Calculations on orthorhombic barium zinc fluoride (Cmc21, orthorhombic) (+1% axial strain in the [100] direction) with r2SCAN yield a strain energy per atom of 0.363 meV/atom and a uniaxial stress σ (positive in tension) of 0.792 GPa.

Calculations on layered perovskite distrontium ruthenate (ε_biax = -0.8% in the (001) plane) with SevenNet-l3i5 (machine-learned potential) yield a strain energy per atom of 0.944 meV/atom and a mean biaxial stress (tension positive) of -1.402 GPa.

With PET-OMAD-S+D3(BJ) (machine-learned potential), we obtain for β-Si3N4 (P63/m) (+3% biaxial strain in the (11-20) plane, other dimensions held) a strain energy per atom of 31.55 meV/atom and a mean biaxial stress (tension positive) of 15.30 GPa.

Calculations on Sb2AsPO10 (C2) (-0.75% uniaxial strain along [001]) with PET-OMAD-S (machine-learned potential) yield a strain energy per atom of 0.495 meV/atom and a uniaxial stress σ (positive in tension) of -1.615 GPa.